{"formula": "tetragonal ordered Mg₀.₅Cd₀.₅CuO₂", "sg": "P4mm, No. 99", "case": "at 2.5 GPa", "xc": "r2SCAN+rVV10", "density of states within about 0.2 eV of the Fermi level [states/eV per atom]": 0.233}
{"formula": "rock-salt manganese(II) telluride", "sg": "Fm3̄m, No. 225", "xc": "GGA-PBEsol", "remark": "not the ground state", "density of states within about 0.2 eV of the Fermi level [states/eV per atom]": 0.636, "mean Fermi velocity [10⁵ m/s]": 5.266, "spin polarisation near the Fermi level [%]": -18.69, "largest spin moment on one atom [μB]": 4.240, "measured": "MnTe (NiAs type, P63/mmc): ordered moment = 5 μB (for Mn)"}
{"formula": "monoclinic Ag₃BiIn₃Sb", "sg": "Pm, No. 6", "xc": "GGA-PBE", "density of states within about 0.2 eV of the Fermi level [states/eV per atom]": 0.439}
{"formula": "S₄TaW", "case": "2D form", "xc": "GGA-PBE", "density of states within about 0.2 eV of the Fermi level [states/eV per atom]": 0.399}
{"formula": "orthorhombic Au₃Ni₃Sn₂", "sg": "Amm2, No. 38", "case": "on the lattice of Ni3Cu3Sn2", "xc": "GGA-PBEsol", "density of states within about 0.2 eV of the Fermi level [states/eV per atom]": 0.484}
{"formula": "trigonal C₂SiW", "sg": "P3m1, No. 156", "xc": "GGA-PBEsol", "remark": "doubtful: the average over energy may be far from the value at the Fermi level itself, and can even change the other way", "density of states within about 0.2 eV of the Fermi level [states/eV per atom]": 0.331}
{"formula": "Ru2CuAl", "sg": "Pmn21", "case": "+4.5% biaxial strain in the (001) plane", "xc": "GGA-PBE", "density of states within about 0.2 eV of the Fermi level [states/eV per atom]": 0.948}
{"formula": "orthorhombic CoO₄V", "sg": "Cmmm, No. 65", "case": "+1% biaxial strain in the (010) plane, other dimensions held", "xc": "RPBE", "density of states within about 0.2 eV of the Fermi level [states/eV per atom]": 0.505}
{"formula": "cubic titanium mononitride", "sg": "Fm3̄m, No. 225", "case": "on the lattice of InN", "xc": "GGA-PBE", "density of states within about 0.2 eV of the Fermi level [states/eV per atom]": 0.704, "mean Fermi velocity [10⁵ m/s]": 4.687, "elastic constant C11 [GPa]": 40.44, "elastic constant C12 [GPa]": 42.56, "elastic constant C44 [GPa]": 110.7}
{"formula": "orthorhombic AlFe₃Ni₃Sb", "sg": "Amm2, No. 38", "xc": "r²SCAN", "density of states within about 0.2 eV of the Fermi level [states/eV per atom]": 0.741, "spin polarisation near the Fermi level [%]": -48.35, "largest spin moment on one atom [μB]": 2.594}
{"formula": "trigonal InS₃Zr₂", "sg": "P3̄m1, No. 164", "case": "at 1.5 GPa", "xc": "GGA-PBE", "density of states within about 0.2 eV of the Fermi level [states/eV per atom]": 0.465}
{"formula": "rhombohedral Fe₂HfO₆Sr", "sg": "R32, No. 155", "case": "on the lattice of SrAl2HfO6", "xc": "LDA", "density of states within about 0.2 eV of the Fermi level [states/eV per atom]": 0.431, "spin polarisation near the Fermi level [%]": -63.99, "largest spin moment on one atom [μB]": 2.415}
{"formula": "PtAl", "sg": "R-3m", "xc": "r²SCAN", "density of states within about 0.2 eV of the Fermi level [states/eV per atom]": 0.255, "mean Fermi velocity [10⁵ m/s]": 10.26, "shear modulus (Hill average) [GPa]": 62.54, "Young's modulus (Hill average) [GPa]": 169.3, "energy relative to the P213 structure [meV/atom]": 283.8, "Poisson's ratio (Hill average)": 0.353}
{"formula": "AuPd4In3", "sg": "P-6m2", "xc": "GGA-PBEsol", "remark": "doubtful", "density of states within about 0.2 eV of the Fermi level [states/eV per atom]": 0.626}
{"formula": "rhombohedral CdCrS₂", "sg": "R3m, No. 160", "xc": "LDA", "density of states within about 0.2 eV of the Fermi level [states/eV per atom]": 0.497, "mean Fermi velocity [10⁵ m/s]": 2.973, "spin polarisation near the Fermi level [%]": 99.81, "largest spin moment on one atom [μB]": 3.559}
{"formula": "monoclinic FeMnNi₂", "sg": "C2/m, No. 12", "case": "+2% uniaxial strain along [100], other dimensions held", "xc": "GGA-PBEsol", "remark": "not the ground state", "density of states within about 0.2 eV of the Fermi level [states/eV per atom]": 1.501, "mean Fermi velocity [10⁵ m/s]": 2.214, "spin polarisation near the Fermi level [%]": 3.43, "largest spin moment on one atom [μB]": 2.199}
{"formula": "HfTi2NbSi4", "sg": "Pmmm", "xc": "LDA", "density of states within about 0.2 eV of the Fermi level [states/eV per atom]": 0.580}
{"formula": "CrMoN2", "sg": "P-3m1", "xc": "GGA-PBE", "remark": "doubtful", "density of states within about 0.2 eV of the Fermi level [states/eV per atom]": 0.690, "mean Fermi velocity [10⁵ m/s]": 4.304}
{"formula": "rhombohedral GaGe₂ScTe₅", "sg": "R3m, No. 160", "xc": "LDA", "density of states within about 0.2 eV of the Fermi level [states/eV per atom]": 0.398}
{"formula": "monoclinic GeNiPdSi", "sg": "P2₁/m, No. 11", "case": "+4.5% biaxial strain in the (001) plane", "xc": "optB88-vdW", "density of states within about 0.2 eV of the Fermi level [states/eV per atom]": 0.339}
{"formula": "monoclinic Ag₈KY", "sg": "C2/m, No. 12", "xc": "GGA-PBE", "density of states within about 0.2 eV of the Fermi level [states/eV per atom]": 0.329}
{"formula": "h-Al₂Ti", "xc": "LDA", "density of states within about 0.2 eV of the Fermi level [states/eV per atom]": 0.433}
{"formula": "Se₄SnZr", "case": "2D form", "xc": "PW91", "density of states within about 0.2 eV of the Fermi level [states/eV per atom]": 0.191}
{"formula": "trigonal C₄PbSi₄Sn", "sg": "P3m1, No. 156", "case": "+2.4% biaxial strain in the (0001) plane, other dimensions held", "xc": "rSCAN", "density of states within about 0.2 eV of the Fermi level [states/eV per atom]": 0.164}
{"formula": "trigonal AuIn₂Sb₃", "sg": "P3̄m1, No. 164", "case": "on the lattice of In2GaSb3", "xc": "GGA-PBE", "density of states within about 0.2 eV of the Fermi level [states/eV per atom]": 0.552}
{"formula": "hexagonal ordered Hf₀.₅Zr₀.₅", "sg": "P6̄m2, No. 187", "case": "at 1.5 GPa", "xc": "r2SCAN+SOC", "density of states within about 0.2 eV of the Fermi level [states/eV per atom]": 0.749, "mean Fermi velocity [10⁵ m/s]": 3.578}
{"formula": "hcp La", "sg": "P63/mmc", "xc": "WC", "density of states within about 0.2 eV of the Fermi level [states/eV per atom]": 1.859, "mean Fermi velocity [10⁵ m/s]": 3.351}
{"formula": "tetragonal Ba₂O₆TaTi", "sg": "P4/mmm, No. 123", "case": "-3% biaxial strain in the (001) plane", "xc": "PBE+rVV10L", "density of states within about 0.2 eV of the Fermi level [states/eV per atom]": 0.226, "energy relative to the unstrained cell [meV/atom]": 31.18, "mean in-plane stress, positive in tension [GPa]": -12.92}
{"formula": "trigonal MoReS₂Te₂", "sg": "P3m1, No. 156", "case": "+1.6% biaxial strain in the (0001) plane", "xc": "SCAN", "density of states within about 0.2 eV of the Fermi level [states/eV per atom]": 0.434}
{"formula": "orthorhombic Co₃Fe₄Ni", "sg": "Cmmm, No. 65", "xc": "GGA-PBE", "density of states within about 0.2 eV of the Fermi level [states/eV per atom]": 0.997, "spin polarisation near the Fermi level [%]": -69.00, "largest spin moment on one atom [μB]": 2.782}
{"formula": "HfZrTi2Si4", "sg": "Pmmm", "case": "at 20 GPa", "xc": "vdW-DF", "density of states within about 0.2 eV of the Fermi level [states/eV per atom]": 0.494}
{"formula": "Cs2MnFeS4", "sg": "Imm2", "case": "-2% biaxial strain in the (001) plane", "xc": "GGA-PBE", "remark": "not the ground state; doubtful", "density of states within about 0.2 eV of the Fermi level [states/eV per atom]": 0.304, "spin polarisation near the Fermi level [%]": 8.07}